DFT results

Calculations on a molybdenum-on-silicon substitution in 3C-silicon carbide (F-43m) (neutral, 2 unpaired electrons, 1e20 defects/cm³) with PBEsol (partly with r²SCAN force constants) + T-matrix and Boltzmann transport (remark: the same calculation in r2SCAN missed its lab check; leaves out scattering by the defect's spin or reorientation; from a small supercell, whose images affect the defect strongly) yield a ⟨τph-def⁻¹⟩ at 2 THz (IFC perturbation only) of 0.14 ns⁻¹, a ⟨τph-def⁻¹⟩ at 3 THz (IFC perturbation only) of 0.82 ns⁻¹, a ⟨τph-def⁻¹⟩ at 4 THz (IFC perturbation only) of 3.5 ns⁻¹, a ⟨τph-def⁻¹⟩ at 6 THz (IFC perturbation only) of 140 ns⁻¹, a ⟨τph-def⁻¹⟩ at 8 THz (IFC perturbation only) of 110 ns⁻¹ and a ⟨τph-def⁻¹⟩ at 12 THz (IFC perturbation only) of 57 ns⁻¹.